First-principles data

When a substrate-free Hf0.5Zr0.5O2 film with a thickness of 8 cation layers, cut parallel to the (101) plane of the polar Pca21 crystal (polar axis: c, ordering: alternate Hf and Zr planes, adsorbate loading per face: 3 NH3 per 37 Å²) is calculated with r²SCAN on r²SCAN+rVV10 geometries (remark: not checked against measurements), the total energy of the corresponding bulk phase relative to the bulk m-phase (P21/c) is 54.6 meV per cation. When a substrate-free ZrO2 film with a thickness of 8 cation layers, cut parallel to the (101) plane of the polar Pca21 crystal (polar axis along c, 3 O replaced by NH on each surface per 37 Å² cell) is calculated with HSE06 on r²SCAN+rVV10 geometries (remark: not checked against measurements), the total energy of the corresponding bulk phase relative to the bulk m-phase (P21/c) is 62.7 meV per cation.